First-principles data

With r2SCAN with HSE06 band edges, we obtain for NiAl on N-terminated diamond(111) (remark: this method failed its lab check) an electron injection barrier of 0.91 eV and a hole injection barrier of 4.39 eV. With r2SCAN+rVV10 with HSE06 band edges, we obtain for PtTe/1L WSSe (Se side down) (remark: this method failed a lab check: a barrier's change between two contacts, against spectra) an electron injection barrier of 1.42 eV and a hole injection barrier of 0.51 eV. With r2SCAN+rVV10 with HSE06 band edges, we obtain for the Ni3Si(110) (Pm-3m)/AlAs(110) (F-43m) contact (remark: this method failed a lab check: a barrier's change between two metals on one substrate) an electron injection barrier of 1.07 eV and a hole injection barrier of 0.91 eV. Calculations on the WSi2(110) (I4/mmm)/MgTe(10-10) (P6_3mc) contact with r2SCAN+rVV10 with HSE06 band edges (remark: this method failed a lab check: a barrier's change between two metals on one substrate) yield an electron injection barrier of 1.40 eV and a hole injection barrier of 1.72 eV. With r2SCAN+rVV10 with HSE06 band edges, we obtain for the AuSn(10-11) (P6_3/mmc)/GaAs(110) (F-43m) contact (remark: this method failed a lab check: a barrier's change between two metals on one substrate) an electron injection barrier of 0.84 eV and a hole injection barrier of 0.46 eV. With r2SCAN with HSE06 band edges, we obtain for the 6H-SiC(000-1)–Zr2Ga interface (remark: this method failed its lab check) an electron injection barrier of 0.93 eV and a hole injection barrier of 1.98 eV. With r2SCAN+rVV10 with HSE06 band edges, we obtain for the Co2FeGa(100) (Fm-3m)/Al2O3(100) (C2/m) contact (remark: this method failed a lab check: a barrier's change between two metals on one substrate) an electron injection barrier of 1.82 eV and a hole injection barrier of 4.82 eV. With r2SCAN with HSE06 band edges, we obtain for the Si(100)–TiSi interface, with interfacial C (remark: this method failed its lab check) an electron injection barrier of 0.41 eV and a hole injection barrier of 0.71 eV. Calculations on the c-BN(110)–Nb3Ga interface with r2SCAN with HSE06 band edges (remark: this method failed its lab check) yield an electron injection barrier of 2.84 eV and a hole injection barrier of 2.94 eV. Calculations on TiH2 on ZnS(110) with r2SCAN with HSE06 band edges (remark: this method failed its lab check) yield an electron injection barrier of 1.21 eV and a hole injection barrier of 2.15 eV. Calculations on the TaAs2(20-1) (C2/m)/Na4OI2(001) (I4/mmm) contact with r2SCAN+rVV10 with HSE06 band edges (remark: this method failed a lab check: a barrier's change between two metals on one substrate) yield an electron injection barrier of 2.93 eV and a hole injection barrier of 0.79 eV. Calculations on TiB on c-BN(001) with r2SCAN with HSE06 band edges (remark: this method failed its lab check) yield an electron injection barrier of 2.93 eV and a hole injection barrier of 2.85 eV. Calculations on Ir2Si on Si(110) with r2SCAN with HSE06 band edges (remark: this method failed its lab check) yield an electron injection barrier of 0.68 eV and a hole injection barrier of 0.44 eV. With r2SCAN with HSE06 band edges, we obtain for Ir2Si on AlGaN2(000-1) (remark: this method failed its lab check) an electron injection barrier of 1.62 eV and a hole injection barrier of 2.57 eV. With r2SCAN+rVV10 with HSE06 band edges, we obtain for monolayer ZrSe2 on NbN(100) (remark: this method failed a lab check: a barrier's change between two contacts, against spectra) an electron injection barrier of 0.22 eV and a hole injection barrier of 0.822 eV. Calculations on Ta2Se/1L phosphorene with r2SCAN+rVV10 with HSE06 band edges (remark: this method failed a lab check: a barrier's change between two contacts, against spectra) yield an electron injection barrier of 0.317 eV and a hole injection barrier of 1.20 eV. Calculations on the MoO2(100) (P2_1/c)/GeO2(10-10) (P3_121) contact with r2SCAN+rVV10 with HSE06 band edges (remark: this method failed a lab check: a barrier's change between two metals on one substrate) yield an electron injection barrier of 0.87 eV and a hole injection barrier of 4.56 eV. Calculations on Ge_Ga at the Pd(001)/GaN(0001) interface (1.42·10¹⁴ at./cm²) with DFT-HSE06 (remark: the cell has a built-in field; a lone dopant may differ; an idealized interface; the same calculation in r2SCAN failed its lab check on Si and Ge) yield a barrier height for electrons (Φ_B,n) of 1.71 eV and a p-type Schottky barrier height of 1.48 eV. Calculations on the Ag3Sn(100) (Pmmn)/GdScO3(001) (Pnma) contact with r2SCAN+rVV10 with HSE06 band edges (remark: this method failed a lab check: a barrier's change between two metals on one substrate; 4f levels left out) yield an electron injection barrier of 3.24 eV and a hole injection barrier of 3.04 eV. Calculations on the Ge(111)–Sc5Sn3 interface with r2SCAN with HSE06 band edges (remark: this method failed its lab check) yield an electron injection barrier of 0.33 eV and a hole injection barrier of 0.32 eV. With r2SCAN with HSE06 band edges, we obtain for the diamond(110)–YC2 interface (remark: this method failed its lab check) an electron injection barrier of 4.14 eV and a hole injection barrier of 1.16 eV. With r2SCAN with HSE06 band edges, we obtain for HfRh3 on ZnSe(001) (remark: this method failed its lab check) an electron injection barrier of 0.35 eV and a hole injection barrier of 1.94 eV. Calculations on F interstitial at the C54-TiSi2(311)/Si(111) interface (1.3·10¹⁴ at./cm²) with DFT-r2SCAN (remark: another sort of site lies lower; an idealized interface; this method failed its lab check) yield a barrier height for electrons (Φ_B,n) of 0.30 eV and a p-type Schottky barrier height of 0.48 eV. Calculations on monolayer MoS2 on Pt3Sn(111) with r2SCAN+rVV10 with HSE06 band edges (remark: this method failed a lab check: a barrier's change between two contacts, against spectra) yield an electron injection barrier of 0.658 eV and a hole injection barrier of 1.419 eV. With r2SCAN+rVV10 with HSE06 band edges, we obtain for the MoO2(001) (P4_2/mnm)/GaAsO4(01-12) (P3_121) contact (remark: this method failed a lab check: a barrier's change between two metals on one substrate) an electron injection barrier of 1.56 eV and a hole injection barrier of 3.75 eV. With r2SCAN+rVV10 with HSE06 band edges, we obtain for the Ni2Si(001) (Pnma)/Sr2Si(100) (Pnma) contact (remark: this method failed a lab check: a barrier's change between two metals on one substrate) an electron injection barrier of 0.32 eV and a hole injection barrier of 0.47 eV. Calculations on the Mg(10-10) (P6_3/mmc)/Sr2Si(100) (Pnma) contact with r2SCAN+rVV10 with HSE06 band edges (remark: this method failed a lab check: a barrier's change between two metals on one substrate) yield an electron injection barrier of 0.13 eV and a hole injection barrier of 0.66 eV. Calculations on the V2GaC(0001) (P6_3/mmc)/InGaZnO4(11-20) (R3m) contact with r2SCAN+rVV10 with HSE06 band edges (remark: this method failed a lab check: a barrier's change between two metals on one substrate) yield an electron injection barrier of -0.18 eV and a hole injection barrier of 3.16 eV. With r2SCAN with HSE06 band edges, we obtain for the InP(100)–Mo3Ge interface (remark: this method failed its lab check) an electron injection barrier of 0.29 eV and a hole injection barrier of 1.05 eV. With r2SCAN with HSE06 band edges, we obtain for the GaAs(100)–ZrPt3 interface (remark: this method failed its lab check) an electron injection barrier of 0.66 eV and a hole injection barrier of 0.56 eV. Calculations on Cr3Ge on BP(110) with r2SCAN with HSE06 band edges (remark: this method failed its lab check) yield an electron injection barrier of 1.49 eV and a hole injection barrier of 0.46 eV. Calculations on the O-terminated diamond(100)–TiAl interface with r2SCAN with HSE06 band edges (remark: this method failed its lab check) yield an electron injection barrier of 3.29 eV and a hole injection barrier of 2.01 eV.